Calculated properties

crystal & space group & system & theory & remark & electron band mass [mₑ] \\
\hline
monoclinic C₁₀H₆O₆ & C2/c & under 1.5 GPa pressure & optB88-vdW & - & 2.75 \\
cubic LiZrRhPb & F-43m & - & rVV10 & - & 2.42 \\
Hg3PI3 & Pm & - & mBJ & - & 0.19 \\
rhombohedral LaH₂Br & R-3m & +0.75% [11-20]/[0001] shear strain & rev-vdW-DF2 & - & 2.87 \\
PbHgSSe & P3m1 & - & PBEsol & - & 0.22 \\
tetragonal ordered CdSe₀.₂Te₀.₈ & I-4 & +6.75% [110]/[001] shear strain & r2SCAN+D3(BJ) & - & 0.09 \\
orthorhombic NiGaF₅ & Immm & - & r2SCAN & doubtful & 5.51 \\
trigonal ordered GaTe₀.₅Se₀.₅ & P-3m1 & P-3m1-type order, 17% pairs of dissimilar atoms & r2SCAN+D3(BJ) & - & 0.15 \\
monoclinic C₂H₂N₄O₁₂ & P2₁/c & under biaxial strain of +2.4% in the (010) plane & HSE06+D3(BJ) & doubtful & 8.02 \\
orthorhombic Hf₂TiSiO₈ & Cmm2 & under biaxial strain of -3% in the (001) plane & LDA & - & 1.58 \\
tetragonal PbNbNO₂ & P4/mmm & - & r2SCAN & doubtful: the gap is so narrow that the bands may be inverted & 0.49 \\
triclinic C₂H₆N₁₀S₂ & P-1 & - & optB86b-vdW & - & 2.74 \\
triclinic C₄H₆N₂Te₄ & P-1 & under 1 GPa pressure & r2SCAN+D3(BJ)-ATM & - & 1.05 \\
rhombohedral arsenic(III) oxide & R3m & - & r2SCAN+D3(BJ) & - & 0.42 \\
hexagonal tin carbide & P6₃mc & [11-20] axis strained uniaxially by +1.6% & optB88-vdW & - & 0.10 \\
Li2Ba2SbBi & P-6m2 & - & TASK & - & 0.38 \\
orthorhombic AgHS & Pmc2₁ & - & PBEsol & - & 0.33 \\
rhombohedral PZO & R-3c & +4.5% [1-100]/[0001] shear strain & r2SCAN & - & 0.35 \\
rhombohedral Zn₃HgS₂Se₂ & R3m & - & r2SCAN & - & 0.12 \\
monoclinic ScBiO₃ & Cc & under uniaxial strain of +1.5% in the [001] direction, other dimensions fixed & PBEsol & - & 0.53 \\
POBr3 & Aem2 & - & r2SCAN+D3(BJ) & - & 1.46 \\
monoclinic KP₃O₈ & C2/m & - & r2SCAN & - & 0.71 \\
rhombohedral La₆MoO₁₂ & R-3 & - & r2SCAN & doubtful & 5.52 \\
hexagonal CsPbGeO₃F & P-6m2 & - & LAK & - & 0.96 \\
W2MoSe4Te2 & P3m1 & -0.75% biaxial strain in the (0001) plane & SCAN & - & 0.45 \\
thortveitite-type indium disilicate & - & [001] axis strained uniaxially by -1.6% & PBEsol & - & 0.35 \\
monoclinic Sr₂CaB₂Se₆ & C2/m & using the Ba₂CaB₂Se₆ cell parameters & PBEsol & - & 0.93 \\
Ba4SbAsBr2 & I-4m2 & - & AM05 & - & 0.35 \\
triclinic Zr₂Mo₃WO₁₆ & P1 & under biaxial strain of +0.5% in the (001) plane & r2SCAN & - & 1.83 \\
cubic Cs₂ScAgBr₆ & Fm-3m & - & HSE06 & - & 0.51 \\
CsHgScF6 & P312 & on the lattice of CsHgGaF6 & r2SCAN & - & 0.90 \\
orthorhombic ordered Al₀.₂₅Ga₀.₇₅N & Amm2 & - & N12 & - & 0.25 \\